Calculated properties

Within DFT (r2SCAN), MoRuCo (P63/mmc) is found to have a reflectance at 589 nm of 68.33 % and a refractive index at 193 nm of 0.817. YbPtPb₂ (P4/mmm, no. 123) was studied in TASK, where its reflectance at 589 nm equals 77.58 %, its refractive index at 589 nm equals 1.479, its extinction coefficient at 589 nm equals 4.500, its refractive index at 193 nm equals 0.935 and its extinction coefficient at 193 nm equals 1.486. Within DFT (r2SCAN), Zr₄Mn₃Rh (P4/mmm, no. 123) is found to have a reflectance at 589 nm of 47.13 %, a refractive index at 193 nm of 1.323 and an extinction coefficient at 193 nm of 2.355. Ge₂SeTe (Pm, no. 6) was studied in r2SCAN+rVV10, where its reflectance at 589 nm equals 44.78 %, its refractive index at 589 nm equals 4.552, its extinction coefficient at 589 nm equals 1.466, its refractive index at 193 nm equals 0.941 and its extinction coefficient at 193 nm equals 2.177. Within DFT (r2SCAN), BaAuAs (P6₃/mmc, no. 194) is found to have a reflectance at 589 nm of 44.78 %, a refractive index at 589 nm of 4.203, an extinction coefficient at 589 nm of 1.837, a refractive index at 193 nm of 1.629 and an extinction coefficient at 193 nm of 1.531. Within DFT (r2SCAN), Hf₂Ga (I4/mcm, no. 140) (remark: doubtful: two programs disagree under PBEsol) is found to have a reflectance at 589 nm of 41.69 %, an extinction coefficient at 589 nm of 2.185 and a refractive index at 193 nm of 2.616. Within DFT (r2SCAN), Hg₃S₂Se (Cc, no. 9) is found to have a reflectance at 589 nm of 28.67 %, a refractive index at 589 nm of 3.088, an extinction coefficient at 589 nm of 0.778, a refractive index at 193 nm of 1.806 and an extinction coefficient at 193 nm of 1.285. HfAuGeSi (P4/nmm, no. 129) was studied in revTPSS, where its reflectance at 589 nm equals 59.63 %, its refractive index at 589 nm equals 3.579, its extinction coefficient at 589 nm equals 3.807, its refractive index at 193 nm equals 1.496 and its extinction coefficient at 193 nm equals 2.468. Within DFT (PBEsol), Th₂CuAgAs₂O₂ (P4̄m2, no. 115) is found to have a reflectance at 589 nm of 47.14 %, a refractive index at 589 nm of 4.566, an extinction coefficient at 589 nm of 1.890, a refractive index at 193 nm of 2.209 and an extinction coefficient at 193 nm of 1.855. LaYAl₂O₆ (P4/mmm, no. 123) ((2,2) superlattice) was studied in G0W0+BSE, where its reflectance at 589 nm equals 13.14 % and its refractive index at 589 nm equals 2.138. TaNb₂WGa₂ (P4mm, no. 99) ((1,1) superlattice) was studied in DFT (r2SCAN), where its reflectance at 589 nm equals 53.23 %, its refractive index at 589 nm equals 3.812, its refractive index at 193 nm equals 1.890 and its extinction coefficient at 193 nm equals 2.744. Ta₂Pd (I4/mcm, no. 140) was studied in DFT (r2SCAN), where its reflectance at 589 nm equals 60.87 %, its refractive index at 589 nm equals 3.178, its refractive index at 193 nm equals 1.568 and its extinction coefficient at 193 nm equals 2.019. CuAl2-type Ta₂Ni was studied in LAK, where its reflectance at 589 nm equals 56.21 %, its refractive index at 589 nm equals 3.161, its extinction coefficient at 589 nm equals 3.400, its refractive index at 193 nm equals 1.646 and its extinction coefficient at 193 nm equals 2.294. Within DFT (r2SCAN), MnFeCoGa (Pmm2, no. 25) ((2,2) superlattice) (remark: doubtful: the cell may not be fully relaxed) is found to have a reflectance at 589 nm of 49.19 %, a refractive index at 589 nm of 2.876, an extinction coefficient at 589 nm of 2.760, a refractive index at 193 nm of 1.639 and an extinction coefficient at 193 nm of 1.849. Within r2SCAN-L, YSe₂ (Immm, no. 71) (remark: doubtful: the cell's symmetry or starting geometry may have kept it from a lower structure) is found to have a reflectance at 589 nm of 16.92 %, a refractive index at 589 nm of 2.288 and an extinction coefficient at 589 nm of 0.452. InAl₂NAs₂ (P3m1, no. 156) was studied in revTPSS, where its reflectance at 589 nm equals 29.15 %, its refractive index at 589 nm equals 3.292, its extinction coefficient at 589 nm equals 0.405, its refractive index at 193 nm equals 1.698 and its extinction coefficient at 193 nm equals 2.452.